Calculated properties

[ωB97X-D3(BJ)] gaseous LuF, name: lutetium monofluoride: d(Lu–F) = 1.921 Å